When Pt2BiSbSe2 (space group Pm) is calculated with GGA-PBEsol, the mixing energy relative to PtSbSe and PtBiSe in the Pmn21 structure is -0.272 meV/atom.
We ran r²SCAN on Pt4BiSb3Se4 (space group Cm) and found that its mixing energy relative to PtSbSe and PtBiSe in the Pmn21 structure is -3.099 meV/atom.